Calculated properties

When Ni2CoAlS4 (Cm) is calculated with r2SCAN meta-GGA, the volume is 17.8 Å³/atom.

When LaNiRuSi2 (I-4m2) is calculated with r2SCAN meta-GGA, the volume is 17.1 Å³/atom.